r2SCAN+D3(BJ) predicts that Ag2N2C2SO [Pm] has a lowest optical phonon frequency at Γ (imaginary shown as negative) of 24.70 1/cm. SevenNet-l3i5 (machine-learned potential) predicts that B11 TiCu ((110) biaxial strain, ε∥ = +3%, ε⊥ = 0) has a lowest optical phonon frequency at Γ (imaginary shown as negative) of 132.4 1/cm. DFT-PBEsol gives VRuO4 [Cmmm] a lowest optical phonon frequency at Γ (imaginary shown as negative) of -401.1 1/cm. DFT-r2SCAN gives InGa3P2As2 [P3m1] (at 2 GPa) a lowest optical phonon frequency at Γ (imaginary shown as negative) of 47.35 1/cm.